First-principles data

Mo4SSeTe6 in Pm, #6, uniaxial [010] strain of -1%
functional: MACE-MPA-0+D3(BJ) (machine-learned potential)
energy relative to the unstrained cell: 0.709 meV/atom
uniaxial stress, positive in tension: -0.995 GPa

GaInPAs in R3m, #160, uniaxial [11-20] strain of -1.5%
functional: PBE
volume: 25 Å³ per atom

SnAs2Se4 in I-4m2
functional: r2SCAN
formation energy: 0.0 eV per atom

SnMnN2 in P3m1, #156, ε_biax = -0.75% in the (0001) plane
functional: rev-vdW-DF2
density of states within about 0.2 eV of the Fermi level: 0.445 states/eV per atom
spin polarisation near the Fermi level: -23.74 %
largest spin moment on one atom: 2.135 μB
energy relative to the unstrained cell: 1.576 meV/atom
mean in-plane stress, positive in tension: -1.873 GPa